At the drift-diffusion with capture rates from HSE06-corrected PBE levels and PBE couplings level, the O impurity in 3-µm-thick silicon with a doping concentration of 4 × 10¹⁴ cm⁻³ shows a log10 of the dark current of -18.5 A/cm².